{"compound": "Pb3CdSe4", "space_group": "C2/m", "method": "PBEsol", "hole effective mass mh* harmonically averaged over directions [m_e]": 0.181}
{"compound": "strontium niobium titanium oxide (Sr2NbTiO6)", "space_group": "P4/mmm", "method": "PBE", "remark": "doubtful: it includes the strain energy of another functional's geometry", "enthalpy of formation [eV atom⁻¹]": -3.0}
{"compound": "MoTe2", "system": "sheet, two layers, parallel, Te over Mo", "method": "HSE06@PBE", "remark": "doubtful: the step to a band edge, which was taken from another method's bands, may not hold here", "CBM depth below vacuum [eV]": 3.5}
{"compound": "barium strontium cadmium arsenide (BaSrCd4As4)", "space_group": "P-3m1", "system": "1/1 superlattice", "method": "r2SCAN", "conduction-band effective mass [m_e]": 0.08}